DFT results

SnSiO4 [Cmmm]
functional: revPBE
lowest optical phonon at the zone centre (negative if imaginary): 118.9 cm⁻¹

tin sulfide SnS, sheet, +0.8% uniaxial strain along the shortest lattice vector
functional: LDA
lowest optical phonon at the zone centre (negative if imaginary): 48.57 cm⁻¹

ordered Cd0.5Zn0.5S0.5Se0.5 [P3m1], pressurized to 1 GPa
functional: LDA
lowest optical phonon at the zone centre (negative if imaginary): 29.94 cm⁻¹

MoSeTe, sheet, +1% biaxial strain in its plane
functional: SevenNet-0 (machine-learned potential)
lowest optical phonon at the zone centre (negative if imaginary): 92.09 cm⁻¹